* hydroxylated (-111) surface of monoclinic ZrO2 with 4.5 bridging OH groups per nm², surface Zr atom (bonded to 6 O and H; 1.6 Å below the adsorbate-free surface's top heavy atom) beside intact adsorbed SiHMe3, θ = 0.75 nm⁻²: r2SCAN ΔSCF on r2SCAN+rVV10 geometries (remark: its lab check passed, but had no case like this; less sure for a transition metal in a compound) Zr 3d5/2 relative binding energy (substrate line set to zero) -0.27 eV, Zr 3d5/2 CLS in the initial-state approximation, relative to the substrate peak -0.35 eV, core-hole screening contribution to the Zr 3d5/2 BE shift relative to the substrate signal 0.08 eV